Calculations on Pd5Zn6 (010) (space group No. 12) (12.8 Å film) with HSE yield a WF of 4.4 eV. Calculations on a (001) thin film of AuAgIn (about 9 Å thick) with HSE yield a WF of 4.5 eV. With WC, we obtain for ScPd5Ag2 (100) (space group No. 139) (9.9 Å film) a WF of 4.5 eV. With HSE, we obtain for Au4InSn2 (010) (space group No. 55) (15.6 Å film) a WF of 4.4 eV. Calculations on TaRu (100) (space group No. 65) (12.2 Å film) with GGA-PBEsol yield a WF of 4.5 eV. Calculations on SnGe3 (010) (space group No. 44) (13.7 Å film, hydrogen-capped) with GGA-PBEsol yield a WF of 4.3 eV. Calculations on Pt4AuSn (001) (space group No. 11) (20.8 Å film) with r²SCAN yield a WF of 5.1 eV. With r²SCAN, we obtain for SrLaTeSe (11-20) (space group No. 160) (6.6 Å film) a WF of 2.5 eV.